First-principles data

Q: What does rev-vdW-DF2 give for the transition state for diffusion of N into the Ir(100) surface (1.7 N atoms/nm², between its most stable site on the surface and that up to 2.15 Å deep) (remark: the real surface reconstructs, unlike this one; rough, as the saddle is mainly a motion of other atoms)?
A: The vibrational frequency of N in the fixed host (lower of two modes across the path) is 419 cm⁻¹ and the vibrational frequency of N in the fixed host (higher of two modes across the path) is 661 cm⁻¹.